## L21 Pd2ZrSn, (110) surface, Pd2ZrSn-terminated, with Pd2ZrSn beneath
DFT (r2SCAN) results
surface formation energy: 1.4 J m-2

## ordered K0.75Li0.25Si in Pnma, (010) surface, terminated by a half-occupied layer of Li, with K beneath, from the bulk band edges
hybrid DFT (HSE06) results
electron affinity (EA): 0.9 eV